Calculated properties

When olivine-type TmNaGeO4 is calculated with r²SCAN, the enthalpy of formation is -2.73 eV/atom.